Computed values

Sc₂Ni₁₂P₇ in P6̄, No. 174 | r2SCAN | density 6.82 g/cm³ | energy above competing phases -27 meV/atom | cohesive energy 4.97 eV/atom | states at Fermi level 0.52 per eV per atom
AgMoO2(AsO4) in Pnma | r2SCAN | density 5.26 g/cm³ | energy above competing phases 5 meV/atom | cohesive energy 4.62 eV/atom
ordered Hg₀.₂₅Zn₀.₇₅Se in Pmn2₁, No. 31 | r2SCAN | density 6.10 g/cm³ | energy above competing phases 11 meV/atom | cohesive energy 2.57 eV/atom
HfPt₄ in P4/mmm, No. 123 | r2SCAN | density 20.03 g/cm³ | energy above competing phases 16 meV/atom | cohesive energy 6.74 eV/atom | states at Fermi level 0.48 per eV per atom
K₃Ir₂Zn₇ in I4/mmm, No. 139 | r2SCAN+rVV10 | density 5.17 g/cm³ | energy above competing phases 191 meV/atom | cohesive energy 2.48 eV/atom | states at Fermi level 0.34 per eV per atom
Ga2GeS in I-42d | r2SCAN | density 4.59 g/cm³ | energy above competing phases 11 meV/atom | cohesive energy 3.51 eV/atom
HfNi₂B₂ in I4/mmm, No. 139 | r2SCAN | density 10.46 g/cm³ | energy above competing phases 30 meV/atom | cohesive energy 6.29 eV/atom | states at Fermi level 0.50 per eV per atom
olivine-type lithium zinc iodide | r2SCAN+rVV10 | density 4.49 g/cm³ | energy above competing phases 0 meV/atom | cohesive energy 2.60 eV/atom
Hf₂GaC in P6₃/mmc, No. 194 | r2SCAN | density 11.24 g/cm³ | energy above competing phases 20 meV/atom | cohesive energy 6.64 eV/atom | states at Fermi level 0.25 per eV per atom
CuMg₅O₆ in C2/m, No. 12 | r2SCAN | density 4.16 g/cm³ | energy above competing phases 42 meV/atom | cohesive energy 5.02 eV/atom
cadmoindite (cadmium indium sulfide) | r2SCAN | density 4.80 g/cm³ | energy above competing phases -35 meV/atom | cohesive energy 3.34 eV/atom [expt.: density = 5 g/cm³]
Y2Co in C2/m | r2SCAN | density 5.24 g/cm³ | energy above competing phases 26 meV/atom | cohesive energy 4.37 eV/atom | states at Fermi level 0.60 per eV per atom
NaAgO in I4/mmm, No. 139 | r2SCAN | density 4.79 g/cm³ | energy above competing phases -39 meV/atom | cohesive energy 3.17 eV/atom
SiSe in C2/m | r2SCAN+rVV10 | density 3.39 g/cm³ | energy above competing phases 99 meV/atom | cohesive energy 4.03 eV/atom
Ni₃IrGe₂ in Pmc2₁, No. 26 | r2SCAN | density 11.48 g/cm³ | energy above competing phases 32 meV/atom | cohesive energy 5.05 eV/atom | states at Fermi level 0.30 per eV per atom
Fe₄Pt in I4/m, No. 87 | r2SCAN | density 11.02 g/cm³ | energy above competing phases 5 meV/atom | cohesive energy 5.03 eV/atom | states at Fermi level 0.53 per eV per atom
BiInS₃ in P2₁/m, No. 11 | r2SCAN+rVV10 | density 5.61 g/cm³ | cohesive energy 3.48 eV/atom
Ce2PbC2 in C2/c | r2SCANh | density 7.48 g/cm³ | energy above competing phases 41 meV/atom
BiSiTe₃ in R3̄, No. 148 | r2SCAN+rVV10 | density 6.10 g/cm³ | cohesive energy 3.17 eV/atom
Pd₂AgBi in Fm3̄m, No. 225 | r2SCAN | density 12.02 g/cm³ | energy above competing phases 14 meV/atom | states at Fermi level 0.34 per eV per atom
CaV₄O₁₀ in P1̄, No. 2 | r2SCAN+U | density 3.60 g/cm³ | energy above competing phases 11 meV/atom
ordered Ba₀.₈₇₅Sr₀.₁₂₅O₂ in I4̄2m, No. 121 | PBE0 | density 5.54 g/cm³ | energy above competing phases 10 meV/atom
Pb₃(BO₃)₂ in C2/m, No. 12 | r2SCAN+rVV10 | density 7.54 g/cm³ | energy above competing phases 21 meV/atom | cohesive energy 5.43 eV/atom
Cd₃Te₂S in P3m1, No. 156 | r2SCAN+rVV10 | density 5.54 g/cm³ | energy above competing phases 45 meV/atom | cohesive energy 2.57 eV/atom
Li2Ni2N in P4/mmm | r2SCAN | density 4.54 g/cm³ | energy above competing phases 55 meV/atom | cohesive energy 3.72 eV/atom | states at Fermi level 0.39 per eV per atom
Hf5N4 in I4/m, no spin | r2SCAN | density 13.62 g/cm³ | cohesive energy 7.37 eV/atom | states at Fermi level 0.431 per eV per atom
La₄Bi₂O in I4mm, No. 107, no spin | r2SCAN+rVV10 | density 7.92 g/cm³ | cohesive energy 5.17 eV/atom | states at Fermi level 1.317 per eV per atom
antiperovskite Y₃InC | r2SCAN | density 5.49 g/cm³ | energy above competing phases -109 meV/atom | cohesive energy 5.17 eV/atom | states at Fermi level 0.07 per eV per atom
ordered Sr₀.₁₂₅Ca₀.₈₇₅Sc₂Se₄ in C2/m, No. 12 | HSEsol | density 4.30 g/cm³ | energy above competing phases 14 meV/atom
Ba₃Er₂O₅Cl₂ in I4/mmm, No. 139 | r2SCAN | density 6.25 g/cm³ | energy above competing phases -5 meV/atom
MgCdZn2S4 in Pc | r2SCAN | density 3.79 g/cm³ | energy above competing phases 14 meV/atom | cohesive energy 3.29 eV/atom
NiGeSb in Pbca, No. 61 | r2SCAN+rVV10 | density 7.94 g/cm³ | energy above competing phases 36 meV/atom | cohesive energy 4.08 eV/atom | states at Fermi level 0.18 per eV per atom